## CH3C(CH)O* → CH2C(CH)O* + H* on the Si-terminated NiSi2(111) surface
harmonic transition-state theory on RPBE//rev-vdW-DF2 results
log10(kf/s⁻¹) at 200 °C: -0.7
log10(kf/s⁻¹) at 300 °C: 1.5
log10(kf/s⁻¹) at 400 °C: 3.1
log₁₀(k_−1/s⁻¹), reverse step, per site with θ = 1 for each reacting adsorbate, T = 300 °C: 10.0

## V_O near the a-SiO2/a-InGaZnO4 interface, model 2, a-InGaZnO4 side, 6.6 Å from interface 1, local coordination 3 Ga + 1 In
TASK results
remark: one site in one model; a metastable level in HSE06; the same calculation in HSE06 missed its lab check
thermodynamic charge-state transition energy (+1/0) measured from the valence band top of amorphous InGaZnO4: 1.19 eV

## bond scission in Ta(NH2)Cl4* to give TaCl4* and NH2* on the N-terminated ε-TaN(10-11) slab
optB88-vdW//rev-vdW-DF2 results
remark: the same calculation in rev-vdW-DF2 missed its lab check; a bond is so stretched that an adsorbate may be little more than its pieces
activation energy from the adsorbed reactant: 0.23 eV

## bare TiN(100), reaction MoCl5 → MoCl4* + Cl* at a full inhibitor layer of hexanethiol (bound by HexSH → C6H13S* + ½ H2; 5.6 per nm²), less one molecule per cell,, 1.78 nm² cell, gas at 10 Pa
transition-state theory on r2SCAN+rVV10 results
remark: not checked against measurements; from a constrained structure, not a true saddle; other bonds change too; the adsorbed precursor is ionized, so this holds only at about one per cell; the inhibitors move aside, over an unknown barrier; the top may be a constrained point on the way into the layer; with estimated vibrations
log10(r_net / s⁻¹) per site at 250 °C, competing reactions neglected: 4.1
log10(r_net / s⁻¹) per site at 400 °C, competing reactions neglected: 4.0
log10(r_net / s⁻¹) per site at 550 °C, competing reactions neglected: 3.4